{"formula": "GePd5", "sg": "No. 12", "xc": "LDA (VWN)", "DOS near E_F (about ±0.2 eV) [states/eV per atom]": 0.642}
{"formula": "GaLa3Zn2", "sg": "No. 123", "case": "+0.75% biaxial strain in the (100) plane", "xc": "DFT (PBEsol)", "DOS near E_F (about ±0.2 eV) [states/eV per atom]": 1.038, "strain energy [meV/atom]": 0.499, "average in-plane stress (σ_xx + σ_yy)/2 (tensile > 0) [GPa]": 0.448}
{"formula": "AuPdZn", "sg": "No. 107", "xc": "MS-PBEl", "DOS near E_F (about ±0.2 eV) [states/eV per atom]": 0.271, "Fermi-surface average of v_F [10⁵ m/s]": 9.551}
{"formula": "CoNb2Si2", "sg": "No. 71", "xc": "MS-PBEl", "DOS near E_F (about ±0.2 eV) [states/eV per atom]": 0.610}
{"formula": "2H-tantalum disulfide", "case": "-1.5% uniaxial strain along [1-100]", "xc": "HSE06+D3(BJ)", "DOS near E_F (about ±0.2 eV) [states/eV per atom]": 0.585, "strain energy [meV/atom]": 2.555, "uniaxial stress (+ tensile, − compressive) [GPa]": -3.039}
{"formula": "Ge2Si2TaW", "sg": "No. 8", "xc": "BEEF-vdW", "DOS near E_F (about ±0.2 eV) [states/eV per atom]": 0.248}
{"formula": "C4HfNb3", "sg": "No. 221", "xc": "SCAN+rVV10", "DOS near E_F (about ±0.2 eV) [states/eV per atom]": 0.300}
{"formula": "MoNbP3V", "sg": "No. 146", "case": "+1.6% biaxial strain in the (0001) plane, other dimensions held", "xc": "DFT (PBEsol)", "DOS near E_F (about ±0.2 eV) [states/eV per atom]": 0.501, "strain energy [meV/atom]": 8.812, "average in-plane stress (σ_xx + σ_yy)/2 (tensile > 0) [GPa]": 6.044}
{"formula": "NiRhZr6", "sg": "No. 200", "case": "on the lattice of Nb6RhNi", "xc": "HSE06 hybrid DFT", "DOS near E_F (about ±0.2 eV) [states/eV per atom]": 0.738}
{"formula": "Al3Co", "sg": "No. 194", "xc": "DFT-LDA", "DOS near E_F (about ±0.2 eV) [states/eV per atom]": 0.198}
{"formula": "Mn5SSe3Te", "sg": "No. 160", "case": "on the lattice of Zn5SSe3Te", "xc": "r2SCAN meta-GGA", "DOS near E_F (about ±0.2 eV) [states/eV per atom]": 0.224, "spin polarisation in the vicinity of the Fermi level [%]": -60.23, "largest single-site spin moment (m_max) [μB]": 4.449}
{"formula": "Hf2InLi", "sg": "No. 123", "xc": "DFT-LDA", "DOS near E_F (about ±0.2 eV) [states/eV per atom]": 0.445, "Fermi-surface average of v_F [10⁵ m/s]": 3.147}
{"formula": "Al2La2Sr", "sg": "No. 65", "xc": "DFT (PBEsol)", "DOS near E_F (about ±0.2 eV) [states/eV per atom]": 1.267, "VRH shear modulus G [GPa]": 16.75, "Young's modulus (Voigt–Reuss–Hill average) [GPa]": 41.93, "Drude ħω_p (rms average over x, y and z) [eV]": 2.588, "ρ × λ (directional average) [10⁻¹⁶ Ω m²]": 21.63, "ν (Hill average)": 0.251}
{"formula": "Au2BiIn", "sg": "No. 59", "xc": "DFT (PBEsol)", "DOS near E_F (about ±0.2 eV) [states/eV per atom]": 0.393, "VRH shear modulus G [GPa]": 18.51, "Young's modulus (Voigt–Reuss–Hill average) [GPa]": 51.94, "ν (Hill average)": 0.403, "longitudinal sound velocity v_l (polycrystalline) [km/s]": 2.998, "transverse acoustic velocity v_T in polycrystalline form [km/s]": 1.208}
{"formula": "PtV8", "sg": "No. 139", "xc": "r2SCAN+SOC", "DOS near E_F (about ±0.2 eV) [states/eV per atom]": 0.993}
{"formula": "Al2LaSc", "sg": "No. 123", "xc": "BEEF-vdW", "DOS near E_F (about ±0.2 eV) [states/eV per atom]": 0.587, "Fermi-surface average of v_F [10⁵ m/s]": 3.808}